crystal; space group; system; method; remark; result
AlN (wurtzite), Cr content 16.7% of cation sites; -; stress-free, one quasi-random Al40Cr8N48 cell; HSE06; the same calculation in r2SCAN+rVV10 missed its lab check; k_t² 14.8 %
amorphous InGaZnO4 of low density (5.53 g/cm³); -; In atom (bonded to 5 O at 2.07 to 2.18 Å), defect-free, quenched sample 7; HSE06 on r2SCAN geometries; "such values missed their lab check, which had only other elements; a learned potential made the glass"; ¹¹⁵In quadrupole coupling C_Q (eQV_zz/h) 301 MHz
a bilayer of WSSe (S-W-Se from the bottom) on MoSe2 in AbA CbC stacking; -; sites lettered from the bottom, anions in capitals, strained to a common lattice; rev-vdW-DF2; not checked against measurements; "electrostatic potential offset between vacuum plateaus (top minus bottom) 647.4 mV; rigid-layer shear mode frequency 13.2 cm^-1; interlayer breathing mode of rigid layers 26.4 cm^-1"
the gas-phase reaction SnCl(OiPr)3 → Sn(OiPr)3 + Cl; -; -; a collision-limit estimate on ωB97M(2)//PBE0-D3(BJ); not checked against measurements; "common logarithm of an upper bound on the high-pressure-limit rate constant in s⁻¹ at 200 °C -24.6; common logarithm of an upper bound on the high-pressure-limit rate constant in s⁻¹ at 300 °C -17.4; common logarithm of an upper bound on the high-pressure-limit rate constant in s⁻¹ at 400 °C -12.3"
clean W(110) surface; -; "methoxo(methyl)bis(methylcyclopentadienyl)hafnium adsorbed on a full inhibitor layer of acetylacetone (enol) (bound by Hacac → C5H7O2* + ½ H2; 2.7 per nm²), 1.48 nm² cell"; transition-state theory on rev-vdW-DF2//r2SCAN+rVV10; "not checked against measurements; with estimated vibrations"; base-10 logarithm of the rate constant for desorption of the intact molecule in s⁻¹ at 150 °C 12.0
F substituting for O in a Ti3AlC(001)/monoclinic HfO2(001)/Ti3AlC(001) stack; -; 8.6 Å from the electrode's outer plane at interface 1, in the monoclinic HfO2, at a site bonded to 3 Hf, 7.5×10¹³ per cm²; HSE06; "one site in one model; run without spin; not checked against measurements"; defect formation energy at the electrode Fermi level, referenced to F2 and O2 molecules 1.13 eV
polar orthorhombic (Pca21) ZrO2 with S on 3.12% of the anion sites; -; stress-free, Zr32O62S2 cell; r2SCAN+rVV10; not checked against measurements; "lattice parameter a 5.302 Å; lattice constant b 5.096 Å; lattice parameter c 5.096 Å"
the gas-phase dissociation ZnEt2(NHMe2) → ZnEt(NHMe2) + C2H5; -; -; B2GP-PLYP-D3(BJ)//ωB97X-D3(BJ); not checked against measurements; 0 K bond dissociation energy 2.85 eV
gas-phase protolysis Ir(MeCp)(chd) + HCOOH → Ir(HCOO)(chd) + MeCpH; -; MeCpH: 1-methylcyclopentadiene, chd: 1,3-cyclohexadiene; r2SCAN-D4//ωB97X-D3(BJ); the same calculation in ωB97M-V missed its lab check on transition metals' reaction enthalpies; ΔH_rxn at 298 K 105.1 kJ mol⁻¹
pristine NiSi(010) in the Pnma setting with b as the smallest lattice parameter; -; Cl atom (bonded to Hf) of intact adsorbed HfCl4, coverage 0.89 per nm²; r2SCAN+rVV10; "the thin slab distorts; the surface is metastable, as it has a lower form"; "Cl–Hf bond length 2.33 Å; vertical position with respect to the top non-H surface atom prior to adsorption 3.4 Å"
atomic H adsorbed on Mo(110) precovered with 10.7 F per nm²; -; 1.12 nm² cell; RPBE//rev-vdW-DF2; "the same calculation in rev-vdW-DF2 missed its lab check on clean surfaces; the layer has a lower arrangement that the search missed"; "formation energy referenced to gas-phase H2 -0.51 eV; coverage-induced change in adsorption energy from the clean surface (positive if weaker) 0.07 eV"
the reaction Al(CH3)2ClF* → Al(CH3)ClF* + CH3* on Al-terminated Al3Ti(110); -; -; r2SCAN+rVV10//rev-vdW-DF2; the same calculation in rev-vdW-DF2 missed its lab check; barrier height from the adsorbed reactant to the transition state 0.89 eV
gas-phase dissociative electron attachment e⁻ + Nb(NtBu)Br → NbBr⁻ + NtBu; -; -; B2GP-PLYP-D3(BJ)//ωB97X-D3(BJ); "not checked against measurements; a ground state's spin is unsure"; thermodynamic threshold (T = 0 K) 4.76 eV
gas-phase reaction SiI3OCH3 → SiI2OCH3 + I; -; -; a collision-limit estimate on ωB97M(2)//PBE0-D3(BJ) with Lindemann falloff; not checked against measurements; log10 of an upper bound on the rate constant in s⁻¹ at 300 °C, in 100 Pa of N2 -9.9
monoclinic zirconium oxide; P2_1/c, #14; O-site Cl, on the 4e site with 3 Zr + 1 O neighbours at a mean 2.21 Å, in the growth that favours it most, with chemical potentials relative to the elements of -2.74 eV for Cl and -5.42 eV for O; r2SCAN with HSE06 band edges + a polaron self-interaction correction; "not converged with the cell's size; not checked against measurements"; formation energy (charge 0, Fermi level at VBM) 2.83 eV
5-cation-layer free-standing (0001) slab of hexagonal wurtzite AlN (P63mc); -; bare, faces named by its polarization as cut; r2SCAN+rVV10; "not checked against measurements; the film left that phase as it relaxed, and what it became depends on the search"; "effective coordination number (ECoN) of cation layer 1 from the positive polar face 3.4; effective coordination number (ECoN) of cation layer 2 from the positive polar face 3.4; effective coordination number (ECoN) of cation layer 3 from the positive polar face 3.5; effective coordination number (ECoN) of cation layer 4 from the positive polar face 3.4; effective coordination number (ECoN) of cation layer 5 from the positive polar face 3.4"
TiSi; Pnma; Co on Si's site; PBEsol + defect scattering theory; "not checked against measurements; only the initial slope, as a whole at.% may add far less; it's magnetic in only some functionals"; orientationally averaged specific residual resistivity (dilute limit) 140 μΩ cm per at.%
gas-phase abstraction Ru(dmbd)(CO)3 + H → Ru(CH3C(CH2)C(CH2)CH2)(CO)3 + H2; -; dmbd: 2,3-dimethylbutadiene; PW6B95-D3(BJ)//ωB97X-D3(BJ); the same calculation in ωB97M-V missed its lab check on activation energies; ΔH‡ (298 K, doublet path, vs. separated reactants) 22.6 kJ mol⁻¹
extra Se atom at an interstitial site inside free-standing monolayer GaSe; -; -; dielectric-dependent range-separated hybrid r2SCAN; "the defect holds the carrier little better than the perfect sheet does; a charge is only barely stable; such values missed their lab check"; "(2+/+) charge transition level above the VBM 0.14 eV; (2+/+) charge transition level below the CBM 3.60 eV; (+2/+1) transition level referenced to vacuum -6.65 eV; (+/0) charge transition level above the VBM 0.30 eV; (+/0) charge transition level below the CBM 3.43 eV; (+1/0) transition level referenced to vacuum -6.49 eV"
otherwise H-covered 4H-SiC(000-1) with bilayer steps; -; "reaction C2H5* → H* + C2H4(g) (β-hydride elimination; the group's β H atom goes to the Si atom that bore the alkyl) at two neighbouring atoms of a step's edge (Si-C2H5 and Si-H), 2.62 nm² cell"; transition-state theory on ωB97M-V//r2SCAN+rVV10 with a CCSD(T) cluster correction; not checked against measurements; "decadic logarithm of the kinetic constant for passing over the barrier, k in s⁻¹, at 1100 °C 0.7; decadic logarithm of the kinetic constant for passing over the barrier, k in s⁻¹, at 1350 °C 2.7; decadic logarithm of the kinetic constant for passing over the barrier, k in s⁻¹, at 1600 °C 4.2"
isolated silver adatom on Ru(0001) at full hydrogen coverage of the fcc hollows; -; -; r2SCAN+rVV10; -; "shortest distance to an H atom at the transition state of the lowest-barrier hop 1.90 Å; vertical distance above the clean surface's outermost atom at the saddle of the minimum-barrier hop 1.32 Å; Bader charge at the saddle point for the most favorable hop 0.29 e; abs(μ_spin) on the adatom (Hirshfeld, easiest-hop saddle) 0.00 Bohr magnetons"
reaction RuH(PF3)4* → Ru(PF3)4* + H* on Ru/Si-terminated CsCl-type RuSi(110); -; -; optB88-vdW//rev-vdW-DF2; "the same calculation in rev-vdW-DF2 missed its lab check; only an estimate, as no saddle converged"; barrier height from the adsorbed reactant to the transition state 0.55 eV
amorphous SiO2 with 4.1 OH per nm²; -; "loss peak (mostly the O-H stretch of OH bonded to Si; the lower in wavenumber of 2 such) in the infrared difference spectrum (after less before, reacting groups only, field normal to the surface, 20 cm-1 line width) of the step O-H* + SiMe3Cl → O-SiMe2Cl* + CH4, 1.5 nm² cell"; r2SCAN+rVV10; "such values missed their lab check in r2SCAN+rVV10; one small patch, and a learned potential made the glass; the product may have lower forms"; harmonic frequency 3832 cm^-1
reaction InH3(C2H4)(g) → InH2(C2H4)(g) + H(g); -; -; PBE0-D3(BJ)//ωB97X-D3(BJ); not checked against measurements; 0 K bond dissociation energy 2.78 eV
P_Al at the Σ3 (112)[1-10] STGB in CsCl-type RuAl; -; one solute atom per 0.87 nm²; r2SCAN; "not checked against measurements; the host has moments that may be an artifact"; "Δ(2γ_int) per solute atom in the Rice-Wang model, solute at its most stable site on either fracture surface (negative = embrittling) -0.95 eV; ΔW_sep per unit area with the solute on its preferred fracture surface, at the most stable site -0.17 J/m²; free surface segregation energy E_seg (bulk RuAl substitutional reference, solute in its lowest-energy site on either fracture surface, exothermic negative) -0.89 eV"
gaseous BiH2⁺; -; cation of: bismuth dihydride; ωB97M-V//ωB97X-D3(BJ); -; multiplicity of the most stable spin state 1
an isolated pair of neutral Al and Ar atoms; -; lowest electronic state found, spin-unrestricted; scalar-relativistic r2SCAN; -; "⟨S²⟩ value at R = 1.5 Å 0.77; ⟨S²⟩ value at R = 1.6 Å 0.77; ⟨S²⟩ value at R = 1.8 Å 0.77; ⟨S²⟩ value at R = 2 Å 0.77; ⟨S²⟩ value at R = 2.2 Å 0.77; ⟨S²⟩ value at R = 2.4 Å 0.77"
reaction Rh(CH2CHCHCH2)Cp(g) + 1/2 CH3OH(g) → Rh(s) + CH2CHCHCH2(g) + 1/2 HCHO(g) + 5/2 C2H2(g) + 1/2 H2(g); -; -; ωB97M(2) with measured sublimation enthalpies; the same calculation in ωB97M-V missed its lab check; reaction enthalpy ΔH at T = 298 K 5.41 eV
a-Ta2O5; -; one H2O molecule, at one cell's bottleneck, in a ring of 6 Ta and 6 O atoms, centred 0.98 Å from the nearest atom of the undisturbed glass, closest contact H to O 1.75 Å; r2SCAN on r2SCAN+rVV10 geometries; "not checked against measurements; a learned potential made the glass; bonds of the glass change; for the intact gas, which may also react with the glass; a lower path may be missing; the top is approximate, as no saddle converged"; "permeation barrier (highest point on the lowest-barrier path through the glass, relative to the free gas) 0.83 eV; diffusion barrier (highest point on the lowest-barrier path through the glass, relative to the lowest-energy site) 1.52 eV"
beta-trisilicon tetranitride; P6_3/m, #176; Pt in an interstitial position, in its lowest form at each charge; HSE06; not checked against measurements; "(+/0) charge transition level above the VBM 1.85 eV; dε(+1/0)/dP, referenced to the VBM -1 meV/GPa; pressure dependence of the (+1/0) level depth below EC, d(EC − ET)/dP 15 meV/GPa"
Zn-site-doped ZnO (P63mc, [Zr]/([Zr]+[Zn]) = 2.78%, N_Zr = 1.2×10²¹ cm⁻³); -; periodic array of neutral dopants, at the undoped r2SCAN lattice, no spin-orbit coupling; HSE06 on r2SCAN geometries; not checked against measurements; "ΔEV on doping (host-core aligned) -0.018 eV; unfolded weight at the valence band edge Ev 83 %; Zr contribution to the valence band maximum 0.1 %; conduction-band shift ΔEc relative to the undoped crystal, aligned at the host cores -0.248 eV; unfolded spectral weight of the conduction band minimum 97 %; Zr contribution to the conduction band minimum 1.1 %"
Ge dangling bond back-bonded to three O atoms near the GeO2/Ge(001) interface; -; 3.7 Å into the amorphous GeO2 from interface 2, total charge 0, reaction: Ge-H + H2O → Ge-OH + H2; r2SCAN + transition-state theory with a kT/h prefactor; "one path at one site in one model; not checked against measurements"; "log10 kf (kf in s⁻¹, ZPE-corrected) at 125 °C -13.0; log10 kf (kf in s⁻¹, ZPE-corrected) at 400 °C -2.2"